DFT results

With transition-state theory on optB88-vdW//r2SCAN+rVV10 (no better than guessing on published processes), we obtain for the initial uptake of tetrakis(tert-butoxo)hafnium after the inhibitor acetylacetone (enol) (100 Pa; a layer with a one-molecule gap in each cell wherever it stays) on clean Cu(111) surface versus an a-HfO2 surface with 6.7 OH groups per nm² (precursor at 10 Pa) (remark: r2SCAN+rVV10 missed its lab check on sticking probabilities; first steps on ideal surfaces, not a film's selectivity; one patch of a glass that a learned potential made; this approach missed its lab check on selectivity; uptake on Cu(111) may be too high; uptake on HfO2 is rough) a log10 of the ratio of the uptake rate on Cu(111) to that on HfO2 at 150 °C of 18.4.